DFT results

Formula, Symmetry, Case, Method, Remark, Result
WRh2(001), No. 141, 22.9 Å film, SG4, -, N(E) within ~0.2 eV of EF 0.779 states/eV per atom
TiSn4S9Se, No. 1, "neutral v(S) (site 6 of 9), 30-atom cell", rVV10, -, average outward displacement of the defect's nearest neighbors 0.058 Å; largest atomic shift in the host crystal 0.650 Å
NaSnF2Cl, No. 11, "neutral v(Cl), 30-atom cell", r2SCAN+D3(BJ)-ATM, -, net spin magnetic moment per cell 1 μ_B; largest local spin magnetic moment μ_spin 0.105 μ_B
GaAlSeS, No. 164, "neutral Ga(Al), 32-atom cell", r2SCAN+D3(BJ), -, average outward displacement of the defect's nearest neighbors 0.004 Å; largest atomic shift in the host crystal 0.077 Å
La3BiSe2, No. 164, "I(Se), 1 in 8", HSE03, -, N(E) within ~0.4 eV of EF 0.417 states/eV per atom
In4PAs3(11-20), No. 166, 4.0 Å film, PBEsol, -, calculated band gap 0.00 eV
Zn7Al, P-6m2, -, LDA, -, N(E) within ~0.4 eV of EF 0.240 states/eV per atom
Sr2Cu, No. 140, -, HSEsol, -, calculated band gap 0.00 eV
Zr4TiC4N, No. 44, -, SCAN+rVV10, doubtful: it includes the strain energy of another functional's geometry, ΔHf -1.25 eV/atom
Sr2Cu4GeAs3, P-4m2, -, r2SCAN, -, N(E) within ~0.4 eV of EF 0.304 states/eV per atom
CaAg5In, No. 119, "neutral He(i), 28-atom cell", PBEsol, -, N(E) within ~0.4 eV of EF 0.358 states/eV per atom
Pd5NiGeSi2(010), No. 38, 5.6 Å film, HSE03, -, N(E) within ~0.2 eV of EF 0.251 states/eV per atom
NiAuAgIn2(11-20), No. 156, 4.4 Å film, HSE06, doubtful, N(E) within ~0.2 eV of EF 0.396 states/eV per atom
delta-Pd2Al3, P-3m1, -, r2SCAN+D3(BJ)-ATM, -, N(E) within ~0.4 eV of EF 0.220 states/eV per atom
Sc9Ga3O2, No. 164, -, r2SCAN+SOC, -, N(E) within ~0.4 eV of EF 0.838 states/eV per atom
Hf2ZrPdNiCuAl3, No. 6, -, r2SCAN, -, average distance from Zr to its 11 nearest neighbors 2.931 Å; average distance from Hf to its 11 nearest neighbors 2.921 Å
Na3LuCl6, No. 148, "neutral Lu(Na) (site 1 of 2), 30-atom cell", r2SCAN, -, net spin magnetic moment per cell 2 μ_B
InGaAl2P2Sb2(010), No. 8, 6.2 Å film, HSE06@PBE, -, calculated band gap 1.08 eV
MgHgS2, No. 1, "Ag(Mg) (site 1 of 2), 1 in 8", r2SCAN, -, lattice parameter along the a axis 4.118 Å; lattice constant b 7.039 Å; cell length c 7.111 Å; mean dopant–neighbour distance over the 4 closest atoms 2.513 Å; ΔV_atom/V_atom 0.174 %
ScTiSnN, P63mc, -, MACE-MPA-0 (machine-learned potential), without LO-TO splitting, highest Γ-point phonon frequency 405 1/cm
Ni8Si, I4/mmm, "neutral H interstitial, 27-atom cell, Ni-rich", PBEsol, -, defect formation enthalpy ΔHf -0.20 eV
In4Ga3AlAs8, No. 6, -, DSH, -, calculated max. energy gap near EF 0.978 eV; calculated HOMO-LUMO gap 0.978 eV
Ti3Pt, Pm-3n, "Ir substituting for Pt, 12.5% Ir", GAM, -, N(E) within ~0.4 eV of EF 1.320 states/eV per atom
Sr2PbGe2(100), No. 65, 8.1 Å film, PBEsol, -, surface energy σ 0.80 J m-2
MgZnSe2, Pmn21, "(100) surface, 10.2 Å film", PBEsol, -, EA 3.71 eV
Pb4AtI7, No. 8, -, r2SCAN+rVV10, -, mh* (harmonic average over directions) 0.879 m_0; arithmetic mean of the Voigt and Reuss shear moduli 6.86 GPa; Hill Young's modulus EH 17.73 GPa; mixing energy relative to PbAt2 and PbI2 in the P63mc structure 0.261 meV/atom; νH 0.293
RhCoP, No. 129, -, r2SCAN, -, lattice parameter along the a axis 3.515 Å; cell length c 5.708 Å; density 9.082 g/cm³; ⟨dNN⟩ 2.221 Å; shortest nearest-neighbor distance 2.213 Å
marcasite iron disulfide, -, "neutral v(Fe), 24-atom cell", LDA, -, calculated HOMO-LUMO gap 0.000 eV
Zr5Te4, I4/m, "Cd substituting for Zr (12-fold site), 1 in 15", r2SCAN, -, lattice parameter along the a axis 10.89 Å; cell length c 3.832 Å; mean dopant–neighbour distance over the 12 closest atoms 3.177 Å; ΔV_atom/V_atom -0.773 %
Pd5ZnP, P4/mmm, "As substituting for P, 1 in 4", HSE06, -, N(E) within ~0.4 eV of EF 0.275 states/eV per atom
RbCrVCl6, No. 149, -, HSE06, -, net magnetization 0.67 Bohr magnetons per atom
InAl4BAs6, No. 156, "Ge(As) (site 4 of 6), 1 in 24", PBEsol, -, substitution energy E_sub 1.25 eV